{"compound": "Cs2Hf3O8(100) slab", "space_group": "No. 11", "method": "DFT-r2SCAN", "ionization energy [eV]": 3.09}
{"compound": "calcite calcium carbonate(10-14) slab", "method": "DFT-r2SCAN", "ionization energy [eV]": 6.19}